Computed values

Within HSE06, V_O with 2 added H near the a-SiO2/a-InGaZnO4 interface (0.3 Å into the a-SiO2 from interface 1) (remark: one site in one model; a nearby site is lower; a lower state of another sort isn't counted; the passivant doesn't stay bonded at the defect; its depth differs with its charge; not checked against measurements) is found to have a total binding energy with respect to 2 isolated H atoms (positive = stable), Fermi level at the a-InGaZnO4 valence band edge of 9.55 eV and a binding energy against dissociation into 2 free H atoms (positive = bound), at EF = EV + Eg/2 of amorphous InGaZnO4 of 6.93 eV.
V_O with 2 added H near the a-Al2O3/a-InGa3Zn2O8 interface (1.1 Å into the a-InGa3Zn2O8 from interface 1) was studied in HSE06 (remark: one site in one model; a lower structure may be missing; the passivant doesn't stay bonded at the defect; includes a wider rearrangement of the stack; not checked against measurements), where its total binding energy with respect to 2 isolated H atoms (positive = stable), Fermi level at the a-InGa3Zn2O8 valence band edge equals 9.90 eV and its binding energy against dissociation into 2 free H atoms (positive = bound), at EF = EV + Eg/2 of amorphous InGa3Zn2O8 equals 7.04 eV.